Calculated properties

molybdenum at the Σ3 (111) coherent twin boundary with a [1-10] tilt axis in fcc iridium, taking the place of iridium atoms, 5.21 solute atoms per square nanometre / PBEsol + spin-orbit coupling + Landauer transport (remark: the same calculation in r2SCAN missed its lab check on pure metals' clean boundaries; may not be converged) / specific resistance added to the clean boundary's: 0.287 fΩ m² / specific resistance: 0.424 fΩ m² / mean electron reflection probability: 43.5 % / Landauer conductance per area: 1.026 ×10¹⁵ S/m²
amorphous In-Zn oxide (In:Zn = 1:1), O atom (bonded to 1 In and 3 Zn; 3.32 Å from the defect) at interstitial H (charge -1; as a hydroxyl; nearest metals Zn at 2.5 Å, Zn at 2.5 Å, In at 2.6 Å, In at 2.9 Å and In at 3.1 Å) / HSE06 on r2SCAN geometries (remark: such values missed their lab check; a learned potential made the glass; it may ionize in a larger cell; metals trap two of the electrons, and in HSE06 such forms are almost never as stable as charge +1; includes a lasting rearrangement of the glass) / quadrupole coupling C_Q of ¹⁷O: -2.66 MHz
AlN, Y_Al-Zn_Al associate, charge 0, spin 1/2, about Cs symmetry, nucleus: Y with 5 N at 2.14 to 2.82 Å, part of the defect, 2.17 Å from the atom with the most spin / r2SCAN on HSE06 geometries / net spin on the atom (in its Voronoi cell): 0.028 electrons
α-quartz SiO2 (space group P3221), Al on Si's site next to Mg on Si's site, in its lowest form at each charge / HSE06 (remark: the pair may not be bound; depends on the cell's size; its two charges lie on unlike sites or axes; not checked against measurements) / pressure coefficient of the transition level's height above the valence band (-1/-2): -64 meV/GPa / pressure coefficient of the transition level's depth below the conduction band (-1/-2): 169 meV/GPa
Ru interstitial in a-MgAl2O4, mean over the most stable site of each cell / r2SCAN (remark: not checked against measurements; a learned potential made the glass) / transition level above valence band (+4/+3): 0.21 eV / transition level above valence band (+3/+2): 1.21 eV / transition level above valence band (+2/+1): 2.04 eV / transition level above valence band (+1/0): 2.42 eV / transition level above valence band (0/-1): 3.64 eV
reaction Ru(dmpd)2* → Ru(dmpd)* + dmpd* on Ru(0001) precovered with 0.6 dmpd per nm², 1.59 nm² cell, dmpd: 2,4-dimethylpentadienyl / optB88-vdW//rev-vdW-DF2 (remark: the same calculation in rev-vdW-DF2 missed its lab check on clean surfaces' barriers; the path may rise further; any barrier to entering the layer is left out; only an estimate, as no saddle converged) / energy of the transition state relative to the gas-phase reactant: -0.20 eV
InGaZnO4 in non-crystalline form, reaction Zn-O + H2 → Zn-H + H-O of one molecule with one Zn-O bond, one site chosen for a low-lying TS, bond length 1.97 Å, attacked Zn neighbors: 4 O, leaving O neighbors: 2 Zn + 2 In, angles to the bond: 84°, 113°, 166° / PBE0-D3(BJ) on r2SCAN+rVV10 geometries (remark: a learned potential made the glass; reducing the cations instead may be far more favourable) / theoretical gap of the cell at Γ (at the transition state): 3.27 eV / theoretical gap of the cell at Γ (in the product): 2.62 eV
amorphous Ga-Zn-O with Ga:Zn = 1:1, Zn atom (bonded to 3 O and 1 H; to 4 O without the defect; 1.81 Å from the defect) at an O vacancy holding two H (charge 0; as two H on metals; the missing O was bonded to 2 Ga and 1 Zn; nearest metals Ga at 1.8 Å, Ga at 2.1 Å, Zn at 2.1 Å, Ga at 3.5 Å and Zn at 3.7 Å) / r2SCAN (remark: not checked against measurements; a learned potential made the glass; with the core hole its sign may differ) / initial-state Zn 1s binding-energy shift (relative to its element's mean in the defect-free film): 0.77 eV / initial-state Zn 1s binding-energy shift (relative to the same atom without the defect): 0.81 eV
GeS2 in non-crystalline form, reaction S-S + HBr → S-Br + H-S of one molecule with one S-S bond, one bond chosen as typical (2.06 Å), attacked S coordinated by 1 S and 1 Ge, leaving S by 1 S and 1 Ge, angle to the bond 102° / rev-vdW-DF2 on r2SCAN+rVV10 geometries (remark: the same calculation in r2SCAN+rVV10 missed its lab check on reaction energies; a learned potential made the glass) / reaction energy (from the free gas and the empty glass, negative if favourable): 0.15 eV
an O vacancy near the interface of Al2O3 on As-terminated In0.5Ga0.5As(001), 5.2 Å into the amorphous Al2O3 from interface 1, the upper As-terminated (001) face of In0.5Ga0.5As against Al2O3, total charge 0, reaction: the O vacancy + H2 → 2 H on its cations / RPBE + transition-state theory with a kT/h prefactor (remark: one path at one site in one model; not checked against measurements) / log10 of the zero-point-corrected forward rate per second (at 125 °C): 7.4 / log10 of the zero-point-corrected forward rate per second (at 400 °C): 9.9 / log10 of the zero-point-corrected reverse rate per second (at 125 °C): -6.0 / log10 of the zero-point-corrected reverse rate per second (at 400 °C): 2.0
Pca2₁ HfO2 with 6.25% In on cation sites, compensated by vacancies on 1.56% of O sites, in-plane lattice fixed to the polar phase's (001) plane at +2% biaxial strain, most stable orientation of this phase, one Hf30In2O63 special quasirandom structure / PBEsol (remark: not checked against measurements) / energy relative to the polar Pca21 film: -13.5 meV per formula unit
the reaction SiH4* → SiH3* + H* on Si-terminated tetragonal WSi2(112) precovered with 16.9 F per nm², 1.24 nm² cell / rev-vdW-DF2 (remark: the layer has a lower arrangement that the search missed; the surface itself rearranges; the layer rearranges into a higher form than its reference, and a lower one may exist; may include a further rebuilding of the surface) / Si-H distance in the transition state (breaking bond): 2.12 Å / magnitude of the transition state's imaginary frequency (rigid slab): 708 cm-1 / net Bader charge on the adsorbate in the transition state: -0.11 e / zero-point correction to the forward barrier: -0.02 eV
C-substituted o-ZrO2 (Pca2₁, polar) with C on 3.12% of anion sites and compensating vacancies on 3.12% of O sites, σ = 0, Zr32C2O60 simulation cell, monodomain, direction 1 = longest axis, direction 3 = +P defined from the fluorite structure / r2SCAN (remark: not checked against measurements) / elastic constant C44: 72 GPa / elastic constant C55: 70 GPa / elastic constant C66: 99 GPa
amorphous In-Ga-Zn oxide (In:Ga:Zn = 2:1:3), O atom (neighbours Ga at 1.87 Å (which has 4 O), Zn at 2.03 Å (4 O), In at 2.06 Å (3 O), Zn at 2.17 Å (4 O); 3.27 Å from the defect) at an O vacancy (charge +2; the missing O was bonded to 2 In and 2 Zn; nearest metals In at 2.4 Å, In at 2.4 Å, Zn at 2.6 Å, Zn at 3.4 Å and Zn at 3.5 Å), 1 eV broadening, energy scale calibrated to ZnO's measured peak / r2SCAN with half a core hole (remark: not checked against measurements; a learned potential made the glass) / peak cross-section of the O K-edge absorption (1st of 2 peaks): 1.17 Mb / peak cross-section of the O K-edge absorption (2nd of 2 peaks): 0.90 Mb
ordered Hf0.5Zr0.5O2 (space group Pc, monoclinic), Sc_Hf-Si_Hf associate, polar orthorhombic phase, Hf and Zr in alternate (001) planes, charge 0, spin 1/2, about C1 symmetry, nucleus: O with 1 Si at 1.76 Å, 1 Zr at 2.50 Å and 1 Sc at 2.80 Å, with the most spin / HSE06 (remark: a lower, rearranged state exists) / net p spin on the atom (in its PAW sphere): 0.607 electrons
Bi at the Cu(111)/Ta-terminated rock-salt TaN(111) coincidence interface, 0.72 nm² of interface per solute atom, surface cell ratio 13:9, relative rotation 13.9°, residual TaN strain -2.3% / -2.3% / PBEsol (remark: not checked against measurements; an idealized interface, with no sites tried inside the TaN; the partner has distorted) / segregation energy from a substitutional site in bulk Cu (negative if bound) (most stable site): -0.43 eV